First-principles data

We ran r2SCAN on BiCa4Te2I (I4/mmm, tetragonal) (remark: without LO-TO splitting) and found that its top optical phonon is 176 cm⁻¹.